PET-OMat-S+D3(BJ) (machine-learned potential) gives Cr2CoGaO6 in R3, no. 146 a bulk elastic modulus of 207 GPa.
AM05 gives ZnVO3 in Pnma, no. 62 a calculated energy band gap of 0.00 eV.
r2SCAN gives the O_Ge defect in pyrite-type GeN2 (1 in 16) a calculated largest spacing between adjacent energy levels near the Fermi level of 1.892 eV and a calculated HOMO-LUMO gap of 0.516 eV.
r2SCAN gives Cr substituting for Al (site 2 of 2) in CaAl2O4 in P21/m (1 in 8) a net magnetic moment of the simulation cell (spin only) of 3 μ_B and a largest local magnetic moment (spin contribution) of 2.491 μ_B.
PET-OMat-S (machine-learned potential) gives Cu2Sn3 in R-3c, no. 167 a volume per atom of 21.8 Å³ per atom.
HSE06 predicts that a slab cut parallel to the (110) plane of GaSnBi (about 12 Å thick, with In for the outermost Ga) has a mean density of states in a window of roughly ±0.2 eV centred on EF of 0.405 states/eV per atom.
PBEsol gives Hf2Ta2CN3(11-20) surface in P-3m1, no. 164 (7.7 Å film) a work function Φ of 4.20 eV.
LDA gives YNiSn in P-62m, no. 189 (remark: doubtful: it includes the strain energy of another functional's geometry) a ΔHf of -0.65 eV/atom.